We ran r2SCAN + spin-orbit coupling on mobile holes (h⁺) in ordered W0.5Mo0.5O3 [R3m] and found that its Seebeck coefficient at 600 K and a carrier concentration of 1e+18 cm⁻³ is 821 uV/K, its Seebeck coefficient at 600 K and a carrier concentration of 1e+19 cm⁻³ is 622 uV/K, its Seebeck coefficient at 600 K and a carrier concentration of 1e+20 cm⁻³ is 424 uV/K and its Seebeck coefficient at 600 K and a carrier concentration of 1e+21 cm⁻³ is 227 uV/K.
We ran r2SCAN + spin-orbit coupling on CB electrons in Al4Sr3O9 [P-1] and found that its Seebeck coefficient at 600 K and a carrier concentration of 1e+18 cm⁻³ is -478 uV/K, its Seebeck coefficient at 600 K and a carrier concentration of 1e+19 cm⁻³ is -283 uV/K and its Seebeck coefficient at 600 K and a carrier concentration of 1e+20 cm⁻³ is -113 uV/K.
When mobile holes (h⁺) in ScLa2SbO7 [Imma] is calculated with r2SCAN + spin-orbit coupling, the Seebeck coefficient at 600 K and a carrier concentration of 1e+18 cm⁻³ is 671 uV/K, the Seebeck coefficient at 600 K and a carrier concentration of 1e+19 cm⁻³ is 473 uV/K, the Seebeck coefficient at 600 K and a carrier concentration of 1e+20 cm⁻³ is 280 uV/K and the Seebeck coefficient at 600 K and a carrier concentration of 1e+21 cm⁻³ is 115 uV/K.
When electrons in Li2CeN2 [P-3m1] is calculated with HSE06 + spin-orbit coupling (remark: The electrons are so heavy that they may hop rather than move in bands, which the calculation assumes), the Seebeck coefficient at 600 K and a carrier concentration of 1e+18 cm⁻³ is -878 uV/K, the Seebeck coefficient at 600 K and a carrier concentration of 1e+19 cm⁻³ is -679 uV/K, the Seebeck coefficient at 600 K and a carrier concentration of 1e+20 cm⁻³ is -481 uV/K and the Seebeck coefficient at 600 K and a carrier concentration of 1e+21 cm⁻³ is -283 uV/K.
We ran HSE06 + spin-orbit coupling on mobile holes (h⁺) in Ga2AgAsSe2 [I-4m2] and found that its Seebeck coefficient at 600 K and a carrier concentration of 1e+18 cm⁻³ is 596 uV/K, its Seebeck coefficient at 600 K and a carrier concentration of 1e+19 cm⁻³ is 402 uV/K, its Seebeck coefficient at 600 K and a carrier concentration of 1e+20 cm⁻³ is 227 uV/K and its Seebeck coefficient at 600 K and a carrier concentration of 1e+21 cm⁻³ is 98 uV/K.
We ran HSE06 + spin-orbit coupling on electrons in Zn2SiO5 [Imm2] and found that its Seebeck coefficient at 600 K and a carrier concentration of 1e+18 cm⁻³ is -500 uV/K, its Seebeck coefficient at 600 K and a carrier concentration of 1e+19 cm⁻³ is -304 uV/K and its Seebeck coefficient at 600 K and a carrier concentration of 1e+20 cm⁻³ is -128 uV/K.
We ran r2SCAN + spin-orbit coupling on CB electrons in NiLiH3 [Pm-3m] (remark: The undoped crystal's own electrons and holes change the coefficient by 10 μV/K or more up to 10²¹ per cm³ at 300 K, up to 10²¹ at 600 K and up to 10²¹ at 900 K, and the second set's often at heavier doping and lower temperature too. Those values hang on the overlap, and on giving electrons and holes the same relaxation time. r2SCAN can close a real gap. HSE06 gives these bands no gap) and found that its Seebeck coefficient at 600 K and a carrier concentration of 1e+18 cm⁻³ is -4 uV/K, its Seebeck coefficient at 600 K and a carrier concentration of 1e+19 cm⁻³ is -4 uV/K, its Seebeck coefficient at 600 K and a carrier concentration of 1e+20 cm⁻³ is -4 uV/K and its Seebeck coefficient at 600 K and a carrier concentration of 1e+21 cm⁻³ is -3 uV/K.
When CB electrons in AlK3O3 [C2/m] is calculated with r2SCAN + spin-orbit coupling, the Seebeck coefficient at 600 K and a carrier concentration of 1e+18 cm⁻³ is -484 uV/K, the Seebeck coefficient at 600 K and a carrier concentration of 1e+19 cm⁻³ is -289 uV/K and the Seebeck coefficient at 600 K and a carrier concentration of 1e+20 cm⁻³ is -117 uV/K.